ordered Hf<sub>0.5</sub>Zr<sub>0.5</sub>O<sub>2</sub> (P2<sub>1</sub>/m), (010) surface plane, 3.6 Å film / PBE (remark: doubtful: it includes the strain energy of another functional's geometry) / specific surface energy 0.80 J/m^2
TiGeSi (F222), (110) surface plane, 6.4 Å film / PBE / density of states within about 0.2 eV of the Fermi energy 0.516 states/eV per atom
ordered NiGe<sub>0.5</sub>Si<sub>0.5</sub> (Pmc2<sub>1</sub>) / revPBE (remark: doubtful: it includes the strain energy of another functional's geometry) / formation enthalpy -0.32 eV/atom
α-quartz GeO2 (P3221), (0001) surface, 9.5 Å film / PBE0@PBE / calculated minimum direct band gap 6.005 eV [observed: bulk GeO2 (hexagonal, quartz type, P3121): band gap = 6.6 eV]
LGSe (R3m), (11-20) surface plane, 8.1 Å film / LDA (remark: doubtful: it includes the strain energy of another functional's geometry) / specific surface energy 0.34 J/m^2
Ca3MnO4 (C2/m), (010) surface, 5.0 Å film / PBEsol / specific surface energy 1.39 J/m^2
hcp Ni (P63/mmc), (0001) surface, 10.0 Å film / r2SCAN / E<sub>vac</sub> − E<sub>F</sub> 5.05 eV [observed: Ni (phase not stated): work function = 5.15 eV (clean surface in vacuum)]
silicon carbide (P6<sub>3</sub>/mmc), neutral Si vacancy, 48-atom cell / PBE (remark: doubtful) / density of states within about 0.4 eV of the Fermi energy 0.223 states/eV per atom